Compound & System & Theory & Remark & Activation energy of the vacancy hop relative to Pd's own (barrier difference less binding) [eV] \\
\hline
Ir substituted at the Pd position in non-crystalline Pd78Cu6Si16 & unweighted average over sites & PBEsol on r²SCAN geometries & the same calculation in r2SCAN missed its lab check; a learned potential made the glass; sites were chosen for an easy hop of the host's atom & 0.20 \\
W substituted at the Pd position in non-crystalline Pd80Si20 & unweighted average over sites & RPBE on r²SCAN geometries & the same calculation in r2SCAN missed its lab check; a learned potential made the glass; only 2 sites gave a value; sites were chosen for an easy hop of the host's atom & 0.49 \\
Ir on Pd's site in amorphous Pd80Si20 & mean over sites & PBEsol on r²SCAN geometries & the same calculation in r2SCAN missed its lab check; a learned potential made the glass; other atoms move most in some hops; some hops don't start from their lowest state; some hops differ from the host atom's; sites were chosen for an easy hop of the host's atom & 0.12 \\